First-principles data

Q: What does RPBE give for W/Ag(111) (single adatom, 1.5% biaxial tensile strain) (remark: not checked against measurements)?
A: The hopping diffusion barrier in the easiest direction is 0.023 eV.

Q: What does r²SCAN+rVV10 give for a single Cr adatom on bare Si(100), with buckled dimers (p(2×2)) (remark: this method missed its lab check on barriers; the adatom is metastable, as it's lower once it enters or rearranges the surface; probably depends on the cell's size)?
A: The hopping diffusion barrier in the easiest direction is 0.431 eV.